Calculated properties

[rev-vdW-DF2] single aluminum atom adsorbed on a suspended GaSe monolayer (remark: a carrier spreads over the cell; one charge is never the lowest in HSE06 (negative U); such values missed their lab check): (1+/0) donor level above the valence band = 1.52 eV, (1+/0) donor level below the conduction band = 0.34 eV, charge-state transition energy E(+1/0) on the absolute vacuum scale = -4.50 eV, (0/1-) acceptor level above the valence band = 1.88 eV, (0/1-) acceptor level below the conduction band = -0.01 eV, charge-state transition energy E(0/-1) on the absolute vacuum scale = -4.14 eV
[LAK on r2SCAN geometries] amorphous ternary oxide containing indium and gallium in a mole ratio of 1 to 2, O atom (bonded to 3 Ga; 2.88 Å from the defect) at an O vacancy holding two H (charge 0; as two H on metals; the missing O was bonded to 1 In and 2 Ga; nearest metals Ga at 1.9 Å, In at 2.4 Å, In at 3.1 Å, Ga at 3.3 Å and Ga at 3.4 Å) (remark: such values missed their lab check; a learned potential made the glass; includes a lasting rearrangement of the glass): ¹⁷O quadrupole coupling constant (C_Q) = 5.91 MHz
[r2SCAN+rVV10 on rescaled PBEsol geometries] NiSi₂, open step edge parallel to [112̄] between (111) terraces, fluorite structure, unreconstructed, terrace ending in a whole Si-Ni-Si layer, one layer high, from the vicinal (132) surface with terraces 7.6 Å wide, second lowest-energy edge termination in PBEsol at midway chemical potentials, whose least coordinated atom is Si with 5 neighbours, with 1 more Si atom per period than the crystal and its terraces would have (remark: this method missed its lab check): formation energy per step period at the center of the chemical potential range bounded by the pure elements = 1319 meV, formation energy per unit length of step edge (chemical potentials centered between the pure-element bounds) = 200.3 meV/Å, formation energy per step period at the chemical potential of elemental nickel = 1591 meV, formation energy per step period at the chemical potential of elemental silicon = 1048 meV
[PBEsol ΔSCF on HSE06 geometries] orthorhombic Hf₀.₅Zr₀.₅O₂(100) slab supported on non-crystalline SiO₂, Hf atom (bonded to 6 O at 1.95 to 2.39 Å and 1 H at 1.97 Å; bonded to the added H; 1.4 Å into the orthorhombic Hf0.5Zr0.5O2 from the interface) at interstitial H (charge -1; 1.1 Å into the orthorhombic Hf0.5Zr0.5O2 from the interface) in a stack (remark: atoms' shifts narrowly missed their lab check; one small model of the interface; the alloy is an ordered stand-in; the frozen core made Hf's shifts 21% too large in test molecules): Hf 4f CLS vs. the same atom with the defect absent = -0.40 eV, initial-state term of ΔEB(Hf 4f) relative to the same atom in the defect-free model = -0.30 eV, final-state relaxation contribution to the Hf 4f BE shift vs. the same atom with no defect = -0.10 eV
[transition-state theory on RPBE with PBEsol's prefactor] isolated Mo adatom at the B-type step (triangular microfacet) on Ru(0001) (remark: the same calculation in r2SCAN+rVV10 missed its lab check on barriers): interlayer mass-transport rate per path, hopping mechanism, downward, at 25 °C = 0.021 s⁻¹, interlayer mass-transport rate per path, hopping mechanism, downward, at 100 °C = 14 s⁻¹, interlayer mass-transport rate per path, hopping mechanism, downward, at 250 °C = 25000 s⁻¹, interlayer mass-transport rate per path, hopping mechanism, downward, at 400 °C = 1.6e+06 s⁻¹
[LAK] Y₄Co₃Ga₁₆ (P4/mmm, no. 123), r2SCAN structure: ballistic conductance per unit area across the (001) plane = 0.0881 ×10¹⁵ S/m², ballistic conductance per unit area across the (100) plane = 0.223 ×10¹⁵ S/m², ballistic conductance per unit area across the (110) plane = 0.216 ×10¹⁵ S/m², ballistic conductance per unit area across the (101) plane = 0.204 ×10¹⁵ S/m², ballistic conductance per unit area across the (111) plane = 0.205 ×10¹⁵ S/m²
[rev-vdW-DF2 + harmonic transition-state theory] N migration at Rh(111) (toward the bulk), the most weakly bound atom of an adsorbed layer of 5.3 N atoms/nm² (3 per cell), with the others left on the surface, from its most stable site up to 2.15 Å deep to that 2.15 to 4.3 Å deep (remark: not checked against measurements): common logarithm of the first-order rate constant (s⁻¹) at 200 °C = -9.3, common logarithm of the first-order rate constant (s⁻¹) at 300 °C = -5.4, common logarithm of the first-order rate constant (s⁻¹) at 400 °C = -2.7
[r2SCAN+rVV10] β-Si3N4(0001) with 6.0 OH and 6.0 NH per nm², reaction O-H* + Hf(MeCp)2Me(OMe) → O-Hf(MeCp)2Me* + MeOH (Hf(MeCp)2Me(OMe) = methoxo(methyl)bis(methylcyclopentadienyl)hafnium), 1.50 nm² cell (remark: the slab has a lower form): length of the Hf-O bond created by the reaction, measured in the product = 2.05 Å
[HSE06 on r2SCAN geometries (VASP)] InSb (F4̄3m, no. 216), C_Sb at the (111) intrinsic stacking fault, charge -1 (remark: not checked against measurements; the reference site may not be converged; uncertain by about 0.005 eV from the potential step across the fault): dopant segregation energy at the site closest to the fault plane, taken from the side of the polar fault with the lower dopant energy, negative values meaning segregation is favored = 0.047 eV, dopant segregation energy at the most favorable site near the fault, taken from the side of the polar fault with the lower dopant energy, negative values meaning segregation is favored = 0.021 eV
[ωB97M-V//r2SCAN+rVV10] Si(100)-(2×1)-H with singly H-terminated dimer atoms, reaction Si-H* + Hf(MeCp)2Me(OMe) → Si-Hf(MeCp)2(OMe)* + CH4 (ligand exchange on a hydrogen-ended surface), 1.18 nm² cell (remark: not checked against measurements): adsorption energy before reaction (negative if bound) = -0.81 eV, ΔE_rxn from the separated reactants to the separated products = -1.19 eV, reaction energy for the lowest-energy site found, between separated reactants and separated products = -1.41 eV, energy change from separated reactants to products still adsorbed on the surface = -0.82 eV
[r2SCAN] wurtzite ZnO (P6₃mc, no. 186), Os-for-Zn substitution, charge +2 (remark: such values missed their lab check, which had only other elements): initial-state contribution to the Zn 2p XPS binding-energy shift from the pristine crystal, averaged over 2 atoms 3.0 Å from the defect centre = 1.02 eV, initial-state Zn 2p BE shift vs. pristine bulk (one atom, 3.1 Å from defect center) = 1.03 eV, initial-state Zn 2p ΔBE referenced to the defect-free host (1 atom, distance to defect center 3.4 Å, algebraic minimum over 2 nonequivalent sites at that distance) = 0.68 eV, initial-state Zn 2p core-level binding energy shift relative to the pristine crystal, averaged over 6 atoms at 3.4 Å from the defect center (higher value of 2 inequivalent site types at that distance) = 1.01 eV, initial-state Zn 2p BE shift vs. pristine bulk (one atom, 5.3 Å from defect center) = 1.55 eV
[rev-vdW-DF2] reaction HCl* → Cl* + H* on Al-terminated θ-CuAl2(001) precovered with 5.5 Cl per nm², 1.46 nm² cell (remark: this method missed its lab check on clean surfaces' barriers; any barrier to entering the layer is left out): ETS relative to the gas-phase reactant = 0.00 eV
[HSE06] rutile TiO₂, H interstitial defect complexed with a H interstitial defect, charge +1, spin 1/2, about C1 symmetry, nucleus: O with 3 Ti at 1.89 to 2.04 Å, 2.04 Å from the atom with the most spin (remark: this charge is never the stable one): ¹⁷O isotropic hyperfine coupling constant = 5.59 MHz, electron–nuclear dipolar coupling constant T for ¹⁷O (A∥ = A_iso + 2T) = -2.38 MHz, ¹⁷O quadrupole coupling constant = 1.37 MHz, asymmetry of the EFG tensor = 0.77, net spin within the atom's Voronoi cell = 0.014 electrons, spin-up minus spin-down s occupation in the atom's PAW sphere = -0.001 electrons
[ωB97M-V//ωB97X-D3(BJ)] dissociative electron attachment to gas-phase AcOH producing CH₃CO⁻ and OH, parent molecule: acetic acid (remark: not checked against measurements): thermodynamic energy threshold E_thr at 0 K = 4.26 eV
[PBE0-D3(BJ)//ωB97X-D3(BJ)] gas-phase electron-impact dissociative ionization e + YOCl → YO⁺ + Cl + 2e (remark: not checked against measurements): thermodynamic energy threshold E_thr at 0 K = 10.77 eV
[r2SCAN+rVV10//rev-vdW-DF2] adsorbed NH₂ on the Co/Si-terminated (100) surface of CoSi, 1.17 nm² cell (remark: not checked against measurements; the surface itself rearranges; the energy of spin polarization is rev-vdW-DF2's; the slab's lower magnetic state isn't used): average formation energy per adsorbed species at 11.9 per square nanometre, relative to NH₃ and H₂ in the gas phase = -0.22 eV, average formation energy per adsorbed species at 15.4 per square nanometre, relative to NH₃ and H₂ in the gas phase = 0.21 eV